Computed values

Q: What does DFT-r2SCAN give for RbGdMnTe3 (space group Cmcm)?
A: The average on-site plus induced spin moment μ_s per Gd is 6.99 Bohr magnetons and the average on-site plus induced spin moment μ_s per Mn is 4.85 Bohr magnetons.

Q: What does DFT-r2SCAN give for berthierite (FeSb2S4)?
A: The average on-site plus induced spin moment μ_s per Fe is 3.92 Bohr magnetons.

Q: What does r²SCAN+U give for SrEuAuBi (space group F-43m)?
A: The average on-site plus induced spin moment μ_s per Eu is 6.98 Bohr magnetons.

Q: What does DFT-r2SCAN give for Co3CrSe4 (space group P-43m)?
A: The average on-site plus induced spin moment μ_s per Co is 2.31 Bohr magnetons and the average on-site plus induced spin moment μ_s per Cr is 2.72 Bohr magnetons.

Q: What does r²SCAN+U give for Li2ZnCoF6 (space group R3)?
A: The average on-site plus induced spin moment μ_s per Co is 3 Bohr magnetons.

Task: estimate the DFT-r2SCAN result for Fe2WSi (space group P4/mmm) (remark: With all its spins parallel, the crystal lies 108 meV per spin above this order in r2SCAN, which is far less than in the model. So its spins don't follow the model, and none of these values can be relied on).
Answer: average on-site plus induced spin moment μ_s per Fe 1.89 Bohr magnetons

Task: estimate the r²SCAN+U result for KNiPO4 (space group R-3).
Answer: average on-site plus induced spin moment μ_s per Ni 2 Bohr magnetons

Q: What does r²SCAN+rVV10 give for TlCrP2Se7 (space group C2)?
A: The average on-site plus induced spin moment μ_s per Cr is 3 Bohr magnetons.